Computed values

MgSiN2 (010) [Pna21]/CaMoO4 (001) [I41/a] interface / r2SCAN+rVV10 / ideal work of separation (W_sep): 2.21 J/m² / shortest distance across the interface: 1.68 Å / potential step due to the interface dipole: -0.63 eV
LaAlO3 (11-20) [R-3c]/Te (10-10) [P3121] interface / r2SCAN+rVV10 / ideal work of separation (W_sep): 0.37 J/m² / shortest distance across the interface: 2.99 Å / potential step due to the interface dipole: 0.18 eV
PtSe2 (0001) [P-3m1]/HfO2 (101) [P42/nmc] interface / r2SCAN+rVV10 (remark: this method failed a lab check: work of separation) / ideal work of separation (W_sep): 0.58 J/m²
R-3m Pt3Te4(0001) on Pnma TiSi(210) / r2SCAN+rVV10 / ideal work of separation (W_sep): 1.10 J/m² / shortest distance across the interface: 2.62 Å / ΔΦ (Pt3Te4 relative to TiSi): 0.34 eV